Simulation summary

Q: What does r2SCAN meta-GGA give for MnIrPt14 (Amm2, orthorhombic)?
A: The absolute local spin moment on Mn including SOC is 4.06 Bohr magnetons and the absolute local spin moment on Ir including SOC is 0.15 Bohr magnetons.

Task: estimate the r2SCAN meta-GGA result for CrPd4Au2 (P1, triclinic).
Answer: absolute local spin moment on Cr including SOC 3.48 Bohr magnetons

Q: What does r²SCAN+rVV10 give for CePu3Br8 (C2/m, monoclinic)?
A: The absolute local spin moment on Ce including SOC is 1.45 Bohr magnetons and the absolute local spin moment on Pu including SOC is 5.18 Bohr magnetons.

Q: What does r2SCAN meta-GGA give for AgPdIrO4 (Imma, orthorhombic)?
A: The absolute local spin moment on Ir including SOC is 0.00 Bohr magnetons.

Task: estimate the r²SCAN+U+rVV10 result for LiMn2I6 (P-31m, trigonal).
Answer: absolute local spin moment on Mn including SOC 4.52 Bohr magnetons and net spin magnetic moment including spin–orbit interaction 9.16 μB per formula unit

Task: estimate the r²SCAN+U result for K2NaUBr8 (P2/m).
Answer: absolute local spin moment on U including SOC 1.14 Bohr magnetons and net spin magnetic moment including spin–orbit interaction 0.94 μB per formula unit

Task: estimate the r²SCAN+rVV10 result for Am4O3Br4 (Pmm2, orthorhombic).
Answer: absolute local spin moment on Am including SOC 5.46 Bohr magnetons and net spin magnetic moment including spin–orbit interaction 25.39 μB per formula unit

Task: estimate the r2SCAN meta-GGA result for Hf2V3Fe (R-3m).
Answer: absolute local spin moment on V including SOC 0.43 Bohr magnetons, absolute local spin moment on Fe including SOC 1.53 Bohr magnetons and net spin magnetic moment including spin–orbit interaction 0.41 μB per formula unit